DFT results

BaInGaF6 (No. 156), interstitial H atom (H_i) / HSE / transition level ε(+/-) measured from the VBM: 2.36 eV / transition level ε(+/-) measured down from the CBM: 2.45 eV